Computed values

crystal  space group  functional  result
TiMnRbCl6  C2/c  r2SCAN+U+rVV10  mean Bader charge (Rb) 0.89 e; mean Bader charge (Mn) 1.46 e; mean Bader charge (Ti) 1.94 e; mean Bader charge (Cl) -0.72 e
AgSbTe2  P4/mmm  r2SCAN+rVV10  mean Bader charge (Ag) 0.23 e; mean Bader charge (Sb) 0.43 e; mean Bader charge (Te) -0.33 e
AlCu3La2Ge4  P-4m2  r2SCAN  mean Bader charge (La) 1.51 e; mean Bader charge (Cu) -0.26 e; mean Bader charge (Al) 1.57 e; mean Bader charge (Ge) -0.95 e
Co4TaMg  F-43m  r2SCAN  mean Bader charge (Mg) 1.59 e; mean Bader charge (Ta) 0.90 e; mean Bader charge (Co) -0.62 e
InPt2EuSi  P4/nmm  r2SCAN  mean Bader charge (Eu) 1.46 e; mean Bader charge (Pt) -1.44 e; mean Bader charge (In) 0.38 e; mean Bader charge (Si) 1.03 e
InCaCsCl6  P312  r2SCAN+rVV10  mean Bader charge (Cs) 0.90 e; mean Bader charge (Ca) 1.60 e; mean Bader charge (In) 1.76 e; mean Bader charge (Cl) -0.71 e
Al3Zr5Y  P63/mcm  r2SCAN  mean Bader charge (Y) 1.09 e; mean Bader charge (Zr) 0.62 e; mean Bader charge (Al) -1.39 e
Zn5NiZr  P4/mmm  r2SCAN  mean Bader charge (Zr) 1.39 e; mean Bader charge (Ni) -0.56 e; mean Bader charge (Zn) -0.17 e
HfPd9In2  P4/mmm  r2SCAN  mean Bader charge (Hf) 1.87 e; mean Bader charge (Pd) -0.39 e; mean Bader charge (In) 0.83 e
Ag3Sc2Y3  Immm  r2SCAN  mean Bader charge (Y) 1.45 e; mean Bader charge (Ag) -1.81 e
Ti11MgO20  Cm  r2SCAN+U  mean Bader charge (Mg) 1.77 e; mean Bader charge (Ti) 2.21 e; mean Bader charge (O) -1.30 e
arsenolamprite (As)  -  r2SCAN+rVV10  mean Bader charge (As) 0.00 e
Sn2AgCaS4  P2/m  r2SCAN  mean Bader charge (Ag) 0.48 e; mean Bader charge (Ca) 1.50 e; mean Bader charge (Sn) 1.19 e; mean Bader charge (S) -1.09 e
ordered Mg0.5Zn0.5Ni  P4/mmm  r2SCAN  mean Bader charge (Mg) 1.58 e; mean Bader charge (Ni) -0.74 e; mean Bader charge (Zn) -0.10 e
Pt5B2  C2/c  r2SCAN  mean Bader charge (Pt) -0.19 e; mean Bader charge (B) 0.47 e
Au5Ge2Te7  C2  r2SCAN+rVV10  mean Bader charge (Au) -0.27 e; mean Bader charge (Ge) 0.39 e; mean Bader charge (Te) 0.08 e